Calculated properties

compound  system  method  remark  ¹⁷O quadrupolar coupling constant C_Q [MHz]  electric-field-gradient (EFG) asymmetry η
amorphous InGaZnO4 (cooled at 3 K/ps)  O atom (bonded to 1 Ga and 2 Zn; to 1 Ga and 3 Zn without the defect; 2.98 Å from the defect) at interstitial H (charge -1; as H on metal; nearest metals Ga at 1.6 Å, In at 2.1 Å, Zn at 2.6 Å, Zn at 3.2 Å and Zn at 3.3 Å)  r²SCAN  such values missed their lab check; a learned potential made the glass; usually not the lowest form at this charge; includes a lasting rearrangement of the glass  3.15  0.81